DFT results

With DFT-r2SCAN, we obtain for Sc5Ag4In (space group P4/mmm, No. 123) a DOS within ~0.2 eV of E_F of 0.724 states/eV per atom.
Calculations on a neutral O interstitial in Ra2LuSbO6 (space group Fm-3m, No. 225) (relative to the pure elements, supercell of 30 atoms) with DFT-r2SCAN yield a formation enthalpy of 4.13 eV.
With DFT-PBEsol, we obtain for a neutral Au antisite on the Cu site in CaAu10Cu2 (space group P-1, No. 2) (relative to the pure elements, supercell of 26 atoms) a formation enthalpy of 0.25 eV.
Calculations on an In atom occupying a Cd lattice site (site 2 of 5) in Cd5ZnS5Te (space group Cm, No. 8) (dopant: In, 6.67%) with DFT-r2SCAN yield an a-axis lattice constant of 15.50 Å, a b lattice parameter of 4.185 Å, a c lattice constant of 9.981 Å and an atomic volume change ΔΩ/Ω_0 of 0.980 %.
With DFT-PBEsol, we obtain for an Al atom occupying a Ga lattice site (site 1 of 4) in Ga4P3As (space group Pm, No. 6) (1-in-16 replacement) a ΔE_sub of -0.07 eV.
Calculations on Ni2AgIn3 (space group Cmmm, No. 65) with r2SCAN+rVV10 yield a DOS within ~0.4 eV of E_F of 0.435 states/eV per atom.
With DFT (LDA), we obtain for Ru5Ir (space group P-62m, No. 189) (remark: doubtful: it includes the strain energy of another functional's geometry) a formation energy from the elements of -0.03 eV atom⁻¹.
Calculations on B substituting for Cu in Cu2ZnGeTe4 (space group I-42m) (1 in 8) with DFT-PBEsol yield a calculated E_gap (HOMO-LUMO) of 0.000 eV.
Calculations on the neutral Se vacancy (site 3 of 3) in a sheet of V2Se3 (30-atom supercell) with HISS yield a calculated width of the largest electronic gap close to E_F of 0.359 eV and a calculated E_gap (HOMO-LUMO) of 0.359 eV.
Calculations on Sr4IrAu (1 0 1) (space group P4/mmm, No. 123) (film thickness 4.2 Å) with DFT-r2SCAN (remark: doubtful) yield a DOS within ~0.2 eV of E_F of 0.472 states/eV per atom.
With DFT-r2SCAN, we obtain for YAsTe (0 0 1) (space group Pnma, No. 62) (film thickness 6.0 Å) a surface formation energy of 1.08 J m-2.
With PBEsol+D3, we obtain for the neutral Sr vacancy in BaSrPBr (space group R3m, No. 160) (relative to the pure elements, supercell of 28 atoms) (remark: doubtful: it includes the strain energy of another functional's geometry) a formation enthalpy of 5.26 eV.
With DFT-HSE06, we obtain for a Se atom occupying a S lattice site in Y6ZnTe3S2 (space group C2/m, No. 12) (1-in-6 replacement) a ΔE_sub of 0.32 eV.
Calculations on a Ni atom occupying a Sn lattice site in zeta′-Au5Sn (1-in-4 replacement) with optB86b-vdW yield a DOS within ~0.4 eV of E_F of 0.419 states/eV per atom.
Calculations on RbHgF2Br (1 1 0) (space group P21/m, No. 11) (film thickness 7.8 Å) with DFT-HSE06 (remark: doubtful: it includes the strain energy of another functional's geometry) yield a surface formation energy of 0.09 J m-2.
Calculations on La3NiSn (space group P63/mmc) with r2SCAN+rVV10 yield a DOS within ~0.2 eV of E_F of 1.001 states/eV per atom.